First-principles data

| Crystal | Space group | Functional | Result |
|---|---|---|---|
| KNiO9P3 | R3 | r²SCAN+U | calculated V(∂Eg^dir/∂V) -1.82 eV; slope of ln(magnetic moment) vs. ln(volume) -0.01; bulk modulus under hydrostatic loading 40.7 GPa |
| Mg5PtAg4 | P4/mmm | r2SCAN meta-GGA | CIELAB lightness L* 88; colour parameter a* 2; CIELAB b* -4; CIELAB chroma C* 4 |
| Cl8CsPb2Ti | P-1 | r²SCAN+U+rVV10 | average spin moment ms per Ti site including the moments it induces 1 Bohr magnetons |
| Au3C3Sc4Y2 | C2/c | r2SCAN meta-GGA | electric field gradient Vzz at Y 1.83 ×10²¹ V/m²; EFG asymmetry parameter η at the Y site 0.09 |
| Sb4AsTe7 | P-3m1 | r²SCAN+rVV10 | calculated band gap Eg 0.00 eV |
| PtRu5Zr6 | Immm | r2SCAN meta-GGA | λ_dip (reflectance) 520 nm; reflectivity at the dip 45 % |
| In2PdY | Cmcm | r2SCAN meta-GGA | mean Bader basin volume V_Bader of Y 17.0 Å3; mean Bader basin volume V_Bader of Pd 23.5 Å3; mean Bader basin volume V_Bader of In 23.8 Å3 |
| Hf2Co5B4 | Fmmm | r2SCAN meta-GGA | ρλ along the worst axis 25.2 ×10⁻¹⁶ Ω m² |
| Y3MnPd12 | P4/mmm | r2SCAN meta-GGA | maximum local spin magnetic moment μ_spin within a sphere 4.21 Bohr magnetons |
| Ca2NiO6W | C2/m | HSE06 hybrid DFT | calculated direct gap Eg^dir 4.27 eV; calculated band gap including spin-orbit coupling 4.17 eV |
| platinum disulphide | R-3m | r²SCAN+rVV10 | compression modulus 49 GPa |
| La5AuGa4Al15 | I4mm | r2SCAN meta-GGA | unscreened Drude ħω_p 3.06 eV; minimum unscreened ħω_p over polarizations 2.75 eV; lowest plasmon energy 13.54 eV; Q_LSP (−ε′/ε″) at 633 nm 0.20; solar absorptance at zero transmittance 37 %; T_lum (film thickness 10 nm) 19 % |
| Fr3Cu3As2 | R-3m | r²SCAN+rVV10 | m* of holes parallel to the (001) plane 1.3 m_0; hole effective mass along [001] 1.0 m_0 |
| BaO8V2Zr | C2/m | r2SCAN meta-GGA | electron density-of-states effective mass 1.4 m_0; effective density of states in the conduction band at 300 K 4e+19 per cm³; energy distance from the lowest conduction band to the next 0.38 eV; hole mass 2.8 m_0; hole DOS mass mdh 4.2 m_0; Nv at 300 K 2.2e+20 per cm³ |
| AlMg11Y | C2/m | r2SCAN meta-GGA | Y 4d PDOS per atom integrated over occupied states 2.7; yttrium 4d band centre (filled states only, Fermi level at zero) -1.24 eV; Al 3p PDOS per atom integrated over occupied states 3.7; aluminum 3p band centre (filled states only, Fermi level at zero) -2.63 eV |
| MgZr | Pmmn | r2SCAN meta-GGA | E_form 0.01 eV atom⁻¹ |
| CoLa2Y | Pnma | r2SCAN meta-GGA | E_form 0.01 eV atom⁻¹ |
| FeIrNiTa | Pmmm | r2SCAN meta-GGA | size of the spin moment per tantalum atom with spin-orbit interaction included 0.33 Bohr magnetons; size of the spin moment per iron atom with spin-orbit interaction included 2.35 Bohr magnetons; total ms (with SOC) 1.87 μB per formula unit |
| YMg7 | I4/mmm | r2SCAN meta-GGA | Y 4d PDOS per atom integrated over occupied states 3.0; yttrium 4d band centre (filled states only, Fermi level at zero) -1.09 eV |
| BiCa2IrO6 | R-3 | r2SCAN meta-GGA | slope of ln(magnetic moment) vs. ln(volume) 0.91; bulk modulus under hydrostatic loading 124 GPa |
| In3Zr | I4/mmm | r2SCAN meta-GGA | orbital-resolved DOS at EF for Zr 4d (eV⁻¹ per Zr atom) 0.80; orbital-resolved DOS at EF for In 5s (eV⁻¹ per In atom) 0.018; orbital-resolved DOS at EF for In 5p (eV⁻¹ per In atom) 0.13 |
| tin(II) selenide | Fmm2 | r²SCAN+rVV10 | C_abs/V of a small sphere in water (400–700 nm) 7.0 μm²/μm³; C_abs/V of a small sphere in water (700–1350 nm) 1.8 μm²/μm³ |
| C8H6O2 | P2_1/c | r²SCAN+rVV10 shifted to the HSE06 gap | static index of refraction (electronic only) 1.82; electronic dielectric constant 3.30; 589 nm refractive index 1.87; static electronic birefringence 0.405; birefringence at a wavelength of 589 nm 0.462; Abbe number 19 |
| Hf3Co2NiGa3 | P-62m | r2SCAN meta-GGA | Hf 5d PDOS per atom integrated over occupied states 3.1; hafnium 5d band centre (filled states only, Fermi level at zero) -2.47 eV; Co 3d PDOS per atom integrated over occupied states 7.8; cobalt 3d band centre (filled states only, Fermi level at zero) -1.92 eV; Ni 3d PDOS per atom integrated over occupied states 8.8; nickel 3d band centre (filled states only, Fermi level at zero) -2.09 eV |